Calculated properties

| compound | space group | method | result |
|---|---|---|---|
| orthorhombic Sc3AsSe6 | F222, #22 | r²SCAN+rVV10 | net magnetization 0.00 μB/atom |
| tetragonal CuRuO5 | I4/mmm, #139 | r²SCAN+rVV10 | formation energy from the elements -0.43 eV/atom |
| monoclinic InThMo2N5 | P2, #3 | DFT-r2SCAN | average volume per atom 12.9 Å^3/atom |
| monoclinic In8C | P2_1/c, #14 | DFT-r2SCAN | average volume per atom 24.8 Å^3/atom |